Simulation summary

Within PBE, an Ag-on-Zn substitution (Ag_Zn) in ScZnAlO4 (space group R3m, #160) (1 in 4) is found to have a net magnetic moment of the simulation cell (spin only) of 1 Bohr magnetons and a maximum local spin moment of 0.377 Bohr magnetons.
Within LDA, NbCo2Ni (space group P4/mmm) (remark: doubtful: the average over energy may be far from the value at the Fermi level itself, and can even change the other way) is found to have a spin polarization near EF of -23.79 %.
Within PBEsol, a (001) surface slab of NbH (about 8 Å thick) is found to have a calculated bandgap energy of 0.0 eV.
Within HSE03, Si substituting for Bi in InBiC3N6 (space group R3c) (1 in 4) (remark: doubtful) is found to have a calculated largest spacing between adjacent energy levels near the Fermi level of 1.175 eV and a net magnetic moment of the simulation cell (spin only) of 1 Bohr magnetons.